Calculated properties

Task: estimate the optB86b-vdW result for a bilayer of GaSe-type Ga2SSe (S-Ga-Ga-Se from the bottom) on ZrS2 midway between AbC AccA and AbC BaaB stacking (sites lettered from the bottom, anions in capitals, strained to a common lattice) (remark: not checked against measurements).
Answer: electrostatic potential step Δφ across the slab (vacuum above minus below) 293.7 mV